Calculated properties

hydroxylated (-111) surface of monoclinic HfO2 (2.3 terminal OH/nm², 2.3 bridging OH/nm², 2.3 H2O/nm²), surface Hf atom (bonded to 7 O; 2.0 Å below the adsorbate-free surface's top heavy atom) beside intact adsorbed Hf(NEtMe)4, coverage 0.76 × 10¹⁴ cm⁻² | PBEsol ΔSCF on r²SCAN+rVV10 geometries (remark: its lab check passed, but had no case like this; its calibration, in a metal, may not carry over; at best metastable, as a reacted form is lower; a bond of the surface opens; less sure for a transition metal in a compound) | binding energy Eb of the hafnium 4f7/2 level with respect to the vacuum level of the surface without adsorbates (calibrated to one measured line): 20.71 eV